Simulation summary

1. monoclinic Na₂Cu₂P₂O₇F₂ in C2/c, No. 15: r2SCAN+U paramagnetic Curie–Weiss temperature -3.0 K